Simulation summary

compound; symmetry; case; functional; theoretical bandgap [eV]
In2Ti3; #166; (10-11) slab, t_film = 3.9 Å; HSE06; 0.00
Mg2PdAl; P63/mmc; (0001) surface, 8.6 Å film; rev-vdW-DF2; 0.00
Ca5Mg4Y; #123; (101) slab, t_film = 3.8 Å; HSE06; 0.00
Ga2PtZr2; #127; (100) slab, t_film = 16.2 Å; HSE06; 0.00